Computed values

With r²SCAN, we obtain for Al_{Ga}× in Al₃GaCo₃ [R-3m] (28-atom supercell, elemental reference states) (remark: doubtful) a formation enthalpy of -0.41 eV. Calculations on a neutral Te vacancy (site 1 of 6) in ScSb5Se3Te6 [P1] (30-atom cell, from the pure elements) with rVV10 yield a formation enthalpy of 1.55 eV. With MACE-MPA-0 (machine-learned potential), we obtain for Si_{Sn}× (site 2 of 2) in ordered Sn₀.₂₅Si₀.₂₅Ge₀.₅ [Pmc2₁] (32-atom supercell, elemental reference states) a formation enthalpy of -0.03 eV. With SevenNet-0 (machine-learned potential), we obtain for V_{Hf}× (next to 1 Cu and 7 Zn) in Zn₅CuHf₆ [C2/m] (24-atom supercell, elemental reference states) a formation enthalpy of 1.58 eV. With r²SCAN, we obtain for V_{Sc}× (3-fold site) in Sc₃N₂ [P-3m1] (Sc-rich case, periodic cell with 35 atoms) a formation enthalpy of 3.15 eV. Calculations on V_{Cd}× (site 1 of 2) in Zn₃Cd₂MgS₆ [P3m1] (48-atom supercell, elemental reference states) with r²SCAN (remark: doubtful) yield a formation enthalpy of 4.07 eV. Calculations on V_{In}× in InAg₂BaSe₄ [I-42m] (32-atom supercell, elemental reference states) with r²SCAN yield a formation enthalpy of 4.26 eV. With r²SCAN, we obtain for V_{Si}× (3-fold site) in Sc₃Si₅ [P31m] (Sc-rich case, periodic cell with 24 atoms) a formation enthalpy of -0.19 eV. With SevenNet-l3i5 (machine-learned potential), we obtain for V_{Pt}× in PtTa₃ [Pm-3n] (Ta-rich case, periodic cell with 32 atoms) a formation enthalpy of 2.86 eV. Calculations on a neutral V vacancy in Zr2VCo3 [R-3m] (24-atom cell, from the pure elements) with PET-OMat-S (machine-learned potential) yield a formation enthalpy of 1.95 eV. Calculations on a neutral La interstitial in LaNiGe [P4/nmm] (24-atom cell, from the pure elements) with vdW-DF-C09 (remark: doubtful: it includes the strain energy of another functional's geometry) yield a formation enthalpy of 2.03 eV. Calculations on Sn_{As}× in SnTa₄C₂As [P-6m2] (32-atom supercell, elemental reference states) with r²SCAN yield a formation enthalpy of 2.14 eV. Calculations on V_{As}× in Ga₃Y₁₀As₃ [P-62m] (32-atom supercell, elemental reference states) with HSE06 (remark: doubtful: it includes the strain energy of another functional's geometry) yield a formation enthalpy of 4.56 eV. With SevenNet-l3i5 (machine-learned potential), we obtain for a neutral O interstitial in MgLaSn [I4/mmm] (30-atom cell, from the pure elements) a formation enthalpy of -5.46 eV. With r²SCAN, we obtain for a neutral Hf-on-Ni antisite in Hf3TaNi2 [Fmm2] (36-atom cell, from the pure elements) a formation enthalpy of 2.54 eV. With PBEsol, we obtain for neutral Y on the Mn site in YMnSi [Pnma] (24-atom cell, from the pure elements) a formation enthalpy of 1.02 eV. Calculations on V_{Mo}× (next to 8 Ta) in Mo₃Ta₂Ti [P4/mmm] (24-atom supercell, elemental reference states) with PET-OMat-S (machine-learned potential) yield a formation enthalpy of 3.02 eV. Calculations on a neutral As interstitial in Al5As3Se3 [Pm] (33-atom cell, from the pure elements) with PBEsol yield a formation enthalpy of 1.82 eV. With r2SCAN+SOC, we obtain for W_{Mo}× in Mo₂W₅ [R-3m] (W-rich case, periodic cell with 28 atoms) (remark: doubtful: it includes the strain energy of another functional's geometry) a formation enthalpy of 0.02 eV. With PBEsol, we obtain for Al_{Ti}× in ordered Hf₀.₅Ti₀.₅Al [P4/mmm] (32-atom supercell, elemental reference states) a formation enthalpy of -0.08 eV. With r²SCAN, we obtain for Ga_{P}× (site 2 of 3) in GaIn₅P₃As₃ [Pm] (24-atom supercell, elemental reference states) (remark: doubtful) a formation enthalpy of 2.11 eV. With LDA, we obtain for Al_{Zn}× in Al₂Zn₃Te₆ [R3] (33-atom supercell, elemental reference states) (remark: doubtful: it includes the strain energy of another functional's geometry) a formation enthalpy of 0.89 eV. Calculations on Cᵢ× in Cu₂NiSr [R3m] (32-atom supercell, elemental reference states) with BEEF-vdW (remark: doubtful: it includes the strain energy of another functional's geometry) yield a formation enthalpy of 1.90 eV. With r²SCAN, we obtain for Sn_{Bi}× in BiSn₂SbSe₅ [Cm] (36-atom supercell, elemental reference states) a formation enthalpy of -0.11 eV. Calculations on a neutral Pt vacancy in CoPtNiSi6 [P3m1] (36-atom cell, from the pure elements) with LDA (remark: doubtful: it includes the strain energy of another functional's geometry) yield a formation enthalpy of 3.35 eV. With SevenNet-0 (machine-learned potential), we obtain for V_{Pt}× in PtCr₂WN [P4/mmm] (40-atom supercell, elemental reference states) a formation enthalpy of 1.74 eV. Calculations on Pdᵢ× in In₂CuNiPd [P3m1] (30-atom supercell, elemental reference states) with r2SCAN+rVV10 yield a formation enthalpy of -1.78 eV. With r2SCAN+SOC, we obtain for Ta_{Ti}× (site 3 of 3) in WTaTi₃C₅ [R3m] (40-atom supercell, elemental reference states) a formation enthalpy of 0.79 eV. Calculations on V_{Ag}× (site 1 of 3) in Al₃Ag₅ [C2/m] (Ag-rich case, periodic cell with 24 atoms) with r²SCAN yield a formation enthalpy of 0.62 eV. Calculations on a neutral Ti vacancy (site 1 of 2) in Ti8AlC4 [I4/m] (26-atom cell, from the pure elements) with PBEsol yield a formation enthalpy of 4.66 eV. With MS-B86bl, we obtain for V_{Ni}× (13-fold site) in In₂Ni₆N [P4/mmm] (36-atom supercell, elemental reference states) (remark: doubtful: it includes the strain energy of another functional's geometry) a formation enthalpy of 0.61 eV. With rVV10, we obtain for In_{Ga}× (site 4 of 7) in ordered In₀.₁₂₅Ga₀.₈₇₅Te₀.₁₂₅Se₀.₈₇₅ [P3m1] (48-atom supercell, elemental reference states) a formation enthalpy of 0.20 eV.